First-principles data

When wurtzite-structure GaN with 16.7% of its cation sites occupied by Gd (stress-free, one quasi-random Ga40Gd8N48 cell) is calculated with r2SCAN+rVV10, the density is 6.613 g/cm³, the effective polar phonon frequency (perpendicular to c) is 510 cm-1 and the effective polar phonon frequency (along c) is 461 cm-1.
When the gas-phase dissociative ionization e⁻ + tBuNH2 → NHtBu + H⁺ + 2 e⁻ (parent molecule: tert-butylamine) is calculated with CCSD(T)//ωB97X-D3(BJ), the thermochemical threshold energy at 0 K is 17.87 eV.
When the reaction Hf-O + CH3OH → Hf-OCH3 + H-O of one molecule with one Hf-O bond in amorphous HfO2 (at one 2.2 Å bond picked as typical, with the attacked Hf bonded to 8 O, and the leaving O to 3 Hf at angles of 103° and 144° to the bond) is calculated with r2SCAN+rVV10 (remark: barely checked against measurements; a learned potential made the glass; other bonds change too; probably about 0.2 eV too low, to judge by coupled cluster on molecules; the search is unsure in glasses with a metal; includes the molecule's move from another atom, where it may react more easily; the attacked bond doesn't fully break), the activation barrier (from the molecule's lowest state beside the bond) is 2.06 eV.
When a short-circuited TiC(111)/GaN(0001)/TiC(111) capacitor with a wurtzite film and Ti-terminated electrodes (8 cation planes thick, rock-salt TiC strained to fit the film, abrupt single-domain model) is calculated with PBEsol with a finer k-mesh on r2SCAN+rVV10 geometries (remark: the same calculation in r2SCAN+rVV10 missed its lab check; a band edge is near the Fermi level in r2SCAN+rVV10, so carriers may spill into the film; includes any change in the interface's bonding), the change in the electron barrier on polarization switching (pointing away from the electrode minus toward it) is -0.79 eV.
When a Zn atom (neighbours O at 1.88, 1.92 and 2.05 Å; nearest metal Zn at 2.66 Å; 2.2 Å from the defect) at an O vacancy (charge +1; the missing O was bonded to 1 Ga and 2 Zn; nearest metals Ga at 1.9 Å, Zn at 2.2 Å, Zn at 2.3 Å, Zn at 3.3 Å and Zn at 3.4 Å) in amorphous oxide of Ga and Zn in the atomic ratio 1:2 is calculated with r2SCAN (remark: a learned potential made the glass; this form is never the stable one in HSE06), the net s spin on the atom (in its PAW sphere) is 0.005 electrons, the net p spin on the atom (in its PAW sphere) is 0.008 electrons and the net d spin on the atom (in its PAW sphere) is 0.008 electrons.
When antipolar orthorhombic (Pbca) ZrO2 with Sr on 6.25% of the cation sites and compensating vacancies on 3.12% of the O sites, with the dopants filling adjacent cation planes in turn, normal to the polar phase's b axis (stress-free, Zr30Sr2O62 cell) is calculated with r2SCAN+rVV10, the volume per cation site is 34.31 Å³.
When Si_Ga–N_O in monoclinic InGaZnO4 (P2/m, No. 10) (with its cations ordered, in its lowest form at each charge) is calculated with r2SCAN (remark: not checked against measurements), the transition level above valence band (+1/0) is 0.68 eV, the pressure coefficient of the transition level's height above the valence band (+1/0) is -17 meV/GPa and the pressure coefficient of the transition level's depth below the conduction band (+1/0) is 37 meV/GPa.
We ran PBEsol on HSE06 geometries on F_O–C_Si in low quartz (SiO2) (charge 0, spin 1/2, about C1 symmetry) and found that its net spin on all the C atoms is 0.63 electrons, its net spin on all the F atoms is 0.00 electrons, its net spin on all the O atoms is 0.34 electrons and its net spin on all the Si atoms is 0.03 electrons.